r²SCAN predicts that the 11 O atoms (those within 4 Å of the defect) at interstitial H (charge -1; as H on metal; nearest metals Ga at 1.6 Å, Zn at 3.0 Å, In at 3.0 Å, Zn at 3.1 Å and Ga at 3.2 Å) in InGaZnO$_{4}$ quenched into the amorphous state at 270 K ps⁻¹ (remark: not checked against measurements; a learned potential made the glass; usually not the lowest form at this charge; includes a lasting rearrangement of the glass; without the cell's charged background, about 0.2 eV higher per unit of positive charge) has a mean O 1s binding energy shift in the initial-state approximation, relative to the same atoms without the defect of 0.00 eV.